Rh4BaP2 [P4_2/mnm, No. 136] / DFT (r2SCAN) / bare plasma frequency ωpl: 3.93 eV / root-mean-square Fermi velocity: 4.23 ×10⁵ m/s / λ × ρ0: 14.0 ×10⁻¹⁶ Ω m² / minimum plasma energy ħω_p: 2.70 eV / maximum plasma frequency: 5.64 eV / best-axis ρλ: 6.93 ×10⁻¹⁶ Ω m²
In2Sr6P [P2_1/c, No. 14] / DFT (r2SCAN) / bare plasma frequency ωpl: 1.12 eV / root-mean-square Fermi velocity: 2.60 ×10⁵ m/s / λ × ρ0: 109 ×10⁻¹⁶ Ω m² / minimum plasma energy ħω_p: 0.89 eV / maximum plasma frequency: 1.35 eV / best-axis ρλ: 76.4 ×10⁻¹⁶ Ω m²
Ni4VGe [C2/m, No. 12] / DFT (r2SCAN) / bare plasma frequency ωpl: 2.73 eV / root-mean-square Fermi velocity: 2.30 ×10⁵ m/s / λ × ρ0: 16.9 ×10⁻¹⁶ Ω m² / minimum plasma energy ħω_p: 2.36 eV / maximum plasma frequency: 3.24 eV / best-axis ρλ: 12.3 ×10⁻¹⁶ Ω m²
SrCuAg [P-6m2] / DFT (r2SCAN) / bare plasma frequency ωpl: 5.24 eV / root-mean-square Fermi velocity: 8.54 ×10⁵ m/s / λ × ρ0: 15.7 ×10⁻¹⁶ Ω m² / minimum plasma energy ħω_p: 4.26 eV / maximum plasma frequency: 5.67 eV / best-axis ρλ: 13.6 ×10⁻¹⁶ Ω m²
HfZrFeRh [F-43m] / DFT (r2SCAN) / bare plasma frequency ωpl: 4.59 eV / root-mean-square Fermi velocity: 5.71 ×10⁵ m/s / λ × ρ0: 13.7 ×10⁻¹⁶ Ω m² / degree of spin polarization of the current: 82 %
Be17Ru3 [Im-3, No. 204] / DFT (r2SCAN) / bare plasma frequency ωpl: 1.64 eV / root-mean-square Fermi velocity: 2.55 ×10⁵ m/s / λ × ρ0: 48.5 ×10⁻¹⁶ Ω m²
CaCo2Ge2 [I4/mmm] / DFT (r2SCAN) / bare plasma frequency ωpl: 3.56 eV / root-mean-square Fermi velocity: 4.81 ×10⁵ m/s / λ × ρ0: 19.2 ×10⁻¹⁶ Ω m² / minimum plasma energy ħω_p: 3.21 eV / maximum plasma frequency: 4.18 eV / best-axis ρλ: 15.6 ×10⁻¹⁶ Ω m²
InMg [Cm, No. 8] / DFT (r2SCAN) / bare plasma frequency ωpl: 7.25 eV / root-mean-square Fermi velocity: 10.9 ×10⁵ m/s / λ × ρ0: 10.9 ×10⁻¹⁶ Ω m² / minimum plasma energy ħω_p: 6.26 eV / maximum plasma frequency: 7.73 eV / best-axis ρλ: 9.72 ×10⁻¹⁶ Ω m²
ZnCdKF6 [P312, No. 149] / DFT (r2SCAN) / bare plasma frequency ωpl: 0.38 eV / root-mean-square Fermi velocity: 0.39 ×10⁵ m/s / λ × ρ0: 151 ×10⁻¹⁶ Ω m² / minimum plasma energy ħω_p: 0.15 eV / maximum plasma frequency: 0.45 eV / best-axis ρλ: 109 ×10⁻¹⁶ Ω m²
Zn3Cu5 [P4/mmm, No. 123] / DFT (r2SCAN) / bare plasma frequency ωpl: 8.87 eV / root-mean-square Fermi velocity: 12.0 ×10⁵ m/s / λ × ρ0: 7.64 ×10⁻¹⁶ Ω m² / minimum plasma energy ħω_p: 8.13 eV / maximum plasma frequency: 9.22 eV / best-axis ρλ: 7.09 ×10⁻¹⁶ Ω m²
ZnPd3Ni [C2/m, No. 12] / DFT (r2SCAN) / bare plasma frequency ωpl: 4.99 eV / root-mean-square Fermi velocity: 5.00 ×10⁵ m/s / λ × ρ0: 11.8 ×10⁻¹⁶ Ω m² / minimum plasma energy ħω_p: 4.49 eV / maximum plasma frequency: 5.67 eV / best-axis ρλ: 8.55 ×10⁻¹⁶ Ω m²
In5CrSr [P4/mmm, No. 123] / DFT (r2SCAN) / bare plasma frequency ωpl: 4.82 eV / root-mean-square Fermi velocity: 7.61 ×10⁵ m/s / λ × ρ0: 17.4 ×10⁻¹⁶ Ω m² / minimum plasma energy ħω_p: 4.64 eV / maximum plasma frequency: 5.15 eV / best-axis ρλ: 16.0 ×10⁻¹⁶ Ω m²